Calculated properties

formula; case; theory; remark; result
non-crystalline SiO2 of normal mass density from a bond-switching simulation; one CO molecule, at one cell's lowest site, centred 3.27 Å from the nearest atom of the undisturbed glass, closest contact C to O 3.09 Å, at rest; r2SCAN+rVV10; the glass is a bond-switching model; "rigid-host harmonic ω_max of the guest 2180 cm-1; 2nd highest harmonic vibrational wavenumber of the guest in the rigid glass 130 cm-1; harmonic vibrational frequency of the guest's 3rd highest mode with the glass atoms frozen 80 cm-1; harmonic vibrational frequency of the guest's 4th highest mode with the glass atoms frozen 70 cm-1; harmonic vibrational frequency of the guest's 5th highest mode with the glass atoms frozen 50 cm-1; harmonic vibrational frequency of the guest's 6th highest mode with the glass atoms frozen 40 cm-1"
adsorbate-free Si(100) with buckled Si-Si dimers in a p(2×2) arrangement; "F atom (in F3Si; bonded to Si; one of 3 alike) of reacted SiF4 (split into F3Si (on Si) and F (on Si)), coverage 0.85 per nm²"; r2SCAN ΔSCF on r2SCAN+rVV10 geometries; "its lab check passed, but had no case like this; other products may be lower"; binding energy Eb of the fluorine 1s level with respect to the vacuum level of the surface without adsorbates (calibrated to one measured line) 691.78 eV